Simulation summary

At the rev-vdW-DF2 level, CH3CO* → CH2CO* + H* on Ru(0001) shows a C-H distance in the transition state (breaking bond) of 1.53 Å, a magnitude of the transition state's imaginary frequency (rigid slab) of 890 cm-1, a net Bader charge on the adsorbate in the transition state of -0.62 e and a zero-point correction to the forward barrier of -0.15 eV.